Simulation summary

When a surface O atom (bonded to 2 Si, and to Sr of the adsorbate; 1.8 Å below the adsorbate-free surface's top heavy atom) beside reacted Sr(C5Me5)2 (split into C10H15Sr (on O) and C10H16 (with H from the slab, with no bond to the surface)) on silanol-terminated SiO2 (α-cristobalite, (101) face) with 4.9 single ≡Si–OH sites per nm² (coverage = 0.61/nm2) is calculated with r2SCAN+rVV10 (remark: other products may be lower), the shortest O-Si bond distance is 1.63 Å, the d_max(O–Si) is 1.64 Å and the r(O_surf–Sr_ads) is 2.81 Å.